First-principles data

gallium(III) arsenide, point defect C_As, charge -1, atom: As with 4 Ga at 2.45 to 2.52 Å, 3.9 Å from the defect by HSE06 ΔSCF on r2SCAN geometries (remark: such values missed their lab check; one k-point can split like atoms by about 0.3 eV) → core-level As 3d binding-energy shift (relative to the perfect crystal) -0.30 eV